Computed values

first intermediate in the aqueous cleavage of the Si-Si bond of SiHF-Si on an edge of a ten-atom cage cut from silicon and capped with H, as on a (100) face (a cluster model of silicon) by HF2⁻ with NH4⁺, 3 further explicit waters, etchant at 1 mol/L, its parts already together, associative path; at this point: adduct by ωB97M-V/SMD//B3LYP-D4 -> Wiberg bond order between the central Si and the leaving Si 0.94, IAO-derived charge of the silicon center 0.82 e, leaving-silicon IAO charge -0.01 e
the gas-phase dissociative ionization e⁻ + Hf(iPr)(NMe2)3 → Hf(iPr)(NMe2)2 + NMe2⁺ (rearranged) + 2 e⁻ by r²SCAN-D4//ωB97X-D3(BJ) (remark: not checked against measurements) -> thermochemical onset at 0 K 9.98 eV
diamond cubic silicon, complex formed by a substitutional Au atom and Mn in an interstitial position, charge +1, spin 3/2, about C3v symmetry, nucleus: Si with 4 Si at 2.34 to 2.42 Å and 1 Mn at 2.51 Å, 2.51 Å from the atom with the most spin, mean of 3 alike by hybrid DFT (HSE06) (remark: may be spin-contaminated; sensitive to the k-mesh; the isotropic part lacks core polarization) -> ²⁹Si isotropic hyperfine coupling constant 2.36 MHz, anisotropic ²⁹Si hyperfine constant b (A∥ = a + 2b) 1.79 MHz
PtAl2 (Fm-3m), free-standing 0.83 nm thick (110) film, 4 atomic layers, 300 K, current along [001] by DFT (r2SCAN) (remark: not checked against measurements) -> ballistic conductance per unit width at E − E_F = -0.2 eV 7.06 G₀/nm, ballistic conductance per unit width at E − E_F = -0.1 eV 7.27 G₀/nm, ballistic conductance per unit width at E − E_F = +0.1 eV 6.06 G₀/nm, ballistic conductance per unit width at E − E_F = +0.2 eV 6.97 G₀/nm
wurtzite aluminum nitride (P63mc), complex formed by a Li atom occupying an Al lattice site and a Mg atom occupying an Al lattice site, charge -1, spin 1, about Cs symmetry, nucleus: Al with 4 N at 1.87 to 1.91 Å, 5.0 Å from the atom with the most spin by hybrid DFT (HSE06) (remark: the isotropic part lacks core polarization) -> ²⁷Al principal hyperfine constant A_ii (smallest in magnitude) -10.6 MHz, aluminum-27 A-tensor principal value ranked second by magnitude -12.4 MHz, largest-magnitude principal value of the ²⁷Al hyperfine tensor -12.6 MHz
a-In–Ga–Zn–O with cation ratio In:Ga:Zn = 2:1:1, O atom (neighbours Ga at 1.80 Å (which has 4 O), Ga at 1.89 Å (5 O), In at 2.13 Å (6 O); 3.46 Å from the defect) at an O vacancy holding one H (charge +1; as H on metal; the missing O was bonded to 1 In, 2 Ga and 1 Zn; nearest metals Ga at 1.8 Å, Zn at 1.8 Å, In at 2.2 Å, Ga at 2.9 Å and In at 3.7 Å) by LAK ΔSCF on r²SCAN geometries (remark: not checked against measurements; a learned potential made the glass; without the cell's charged background, about 0.2 eV higher per unit of positive charge) -> O 1s chemical shift in binding energy, referenced to the average of all O sites in the defect-free film -0.29 eV
gaseous Zr(MeCp)(OMe), name: methoxo(methylcyclopentadienyl)zirconium by G0W0@ωB97X-D3(BJ)//ωB97X-D3(BJ) (remark: not checked against measurements) -> ionization energy of occupied level 19, counted from the highest, degenerate levels grouped 23.8 eV, ionization energy of occupied level 20, counted from the highest, degenerate levels grouped 26.7 eV, ionization energy of occupied level 21, counted from the highest, degenerate levels grouped 29.4 eV, ionization energy of occupied level 22, counted from the highest, degenerate levels grouped 35.0 eV, ionization energy of occupied level 23, counted from the highest, degenerate levels grouped 36.0 eV
unsupported (100) nanosheet comprising 6 cationic layers of orthorhombic Pca21-HfO2, polar axis c, 1×2 cell, bare, doped with 2 Sm for Hf and 1 O vacancy per 51 Å² cell, dopants in the middle layers by PBEsol on r²SCAN+rVV10 geometries (remark: not checked against measurements; the doped film is only metastable; includes a rearrangement of a face) -> Sm solution energy with bixbyite Sm2O3 as source and monoclinic HfO2 as sink 0.746 eV per Sm, doping-induced change in vacuum-level offset (absolute value) 0.64 eV
a-HfO2 with F coverage of 6.7 nm⁻², C atom (bonded to 2 H, C and S) of intact adsorbed EtSH, coverage 0.84 per nm² by HSE06 ΔSCF on r²SCAN+rVV10 geometries (remark: not checked against measurements; one small patch, and a learned potential made the glass; the surface is metastable, as it has a lower form) -> C 1s BE shift from C bonded to 2 H, C and S in gaseous EtSH -0.03 eV
Ga adatom on free-standing 1L 1H-MoTe2 with one top-face Te atom exchanged for O, where it lands from below by r²SCAN+rVV10 (remark: this method missed its lab check) -> signed height from the midplane of the layer, positive above -3.77 Å
zincblende gallium(III) phosphide, Pt atom occupying a Ga lattice site, net spin 0 μB at charge -1 and 1 μB at charge -2 by HISS (remark: the spin is unsure; a lower electronic state was found; the carrier changes its orbital on the way; such barriers missed their lab check, and real ones can be far lower) -> classical barrier for electron capture at charge state -1 (configuration-coordinate diagram) 0.71 eV, nonradiative electron capture barrier in the Marcus approximation, charge state -1 before capture 0.28 eV
hexagonal La2O3 (P-3m1), Hf on La's site next to a vacancy of O, charge +1, on the O site with 6 La at 2.73 Å by DFT (r2SCAN) (remark: leaves out electrons in basins with no nucleus) -> Bader atomic charge at a single O site (distance to defect centre: 3.2 Å) -1.35 e, Bader atomic charge at a single O site (distance to defect centre: 3.3 Å) -1.36 e, partial charge q from Bader analysis of one O atom 3.4 Å away from the defect center, the lower in signed value of 2 types there -1.42 e, q_Bader(O) for one atom 3.4 Å from the defect center (higher of 2 distinct values at this distance) -1.36 e, Bader atomic charge at a single O site (distance to defect centre: 3.6 Å) -1.37 e, Bader atomic charge at a single La site (distance to defect centre: 4.0 Å) 2.09 e
O atom adsorbed on Rh(111) precovered with 1.9 methylcyclopentadienyl (MeCp) groups per nm², 1.57 nm² cell by optB88-vdW//rev-vdW-DF2 (remark: the same calculation in rev-vdW-DF2 missed its lab check on clean surfaces; the clean surface's cell may differ in width) -> ΔΔE_ads vs. clean surface (positive = weaker binding) 0.00 eV
a-InZnO (In:Zn = 5:1), O atom (bonded to 2 In and 2 Zn; 3.73 Å from the defect) at interstitial H (charge +1; as a hydroxyl; nearest metals Zn at 2.3 Å, Zn at 2.3 Å, In at 2.5 Å, In at 2.6 Å and In at 2.7 Å) by LAK on r²SCAN geometries (remark: such values missed their lab check; a learned potential made the glass) -> ¹⁷O quadrupolar coupling constant C_Q -1.44 MHz
gaseous GaMe2(NMe3), name: dimethyl(trimethylamine)gallium by binary-encounter-Bethe (BEB) theory on G0W0 levels//ωB97X-D3(BJ) (remark: not checked against measurements) -> position of the maximum in the electron ionisation cross-section 72 eV
dried non-crystalline SiO2 with strained, surface-exposed Si and free OH at an areal density of 1.4 nm⁻², surface Si atom (bonded to 4 O, and to O of the adsorbate; 1.5 Å below the adsorbate-free surface's top heavy atom) beside intact adsorbed SiPh(OMe)3, coverage 0.69 per nm² by r²SCAN on r²SCAN+rVV10 geometries (remark: one small patch, and a learned potential made the glass; the surface is metastable, as it has a lower form; at best metastable, as a reacted form is lower) -> atoms-in-molecules (AIM) charge on Si in the ground state 3.23 e, Q_Bader of Si (final state, incl. core-hole charge) 3.35 e